{"formula": "Co2 Cu1 Si2", "sg": "P4/mbm, No. 127", "case": "As incorporated on the Si sublattice (As_Si), 1 out of 12", "xc": "HSE12", "electronic density of states near the Fermi level (within about 0.4 eV) [states/eV per atom]": 0.178}
{"formula": "MnS2 (manganese disulfide)", "sg": "Pm, No. 6", "case": "neutral missing S atom (v_S) (site 4 of 4), cell size N_atoms = 24", "xc": "r²SCAN+rVV10", "electronic density of states near the Fermi level (within about 0.4 eV) [states/eV per atom]": 0.184, "spin polarization P close to the Fermi level [%]": 21.56, "net spin magnetic moment per cell [μB]": 0.483, "maximum site-projected spin moment [μB]": 3.321}
{"formula": "Nb1 Pt12 Zn3", "sg": "P4/mmm, No. 123", "case": "Au incorporated on the Pt sublattice (Au_Pt) (site 1 of 5), 1 out of 24", "xc": "r²SCAN+SOC", "electronic density of states near the Fermi level (within about 0.4 eV) [states/eV per atom]": 0.624}
{"formula": "γ-molybdenum monocarbide", "case": "Ni incorporated on the Mo sublattice (Ni_Mo), 1 out of 18", "xc": "GGA-PBEsol", "electronic density of states near the Fermi level (within about 0.4 eV) [states/eV per atom]": 0.306}
{"formula": "Al1 Co2 Ta1", "sg": "Fm-3m, No. 225", "case": "Mn incorporated on the Al sublattice (Mn_Al), 1 out of 8", "xc": "GAM", "electronic density of states near the Fermi level (within about 0.4 eV) [states/eV per atom]": 0.373, "spin polarization P close to the Fermi level [%]": 38.94, "net spin magnetic moment per cell [μB]": 20, "maximum site-projected spin moment [μB]": 3.616}
{"formula": "Ba5TaN4F2", "sg": "Cm", "xc": "r²SCAN", "electronic density of states near the Fermi level (within about 0.4 eV) [states/eV per atom]": 0.199}
{"formula": "YPdSn", "sg": "P-62m", "case": "Zr substituting for Y, 16.7% Zr", "xc": "mBEEF", "electronic density of states near the Fermi level (within about 0.4 eV) [states/eV per atom]": 0.359}
{"formula": "Np2 Se5", "sg": "P42/nmc, No. 137", "xc": "r²SCAN", "electronic density of states near the Fermi level (within about 0.4 eV) [states/eV per atom]": 0.802, "spin polarization P close to the Fermi level [%]": 80.53, "maximum site-projected spin moment [μB]": 3.542}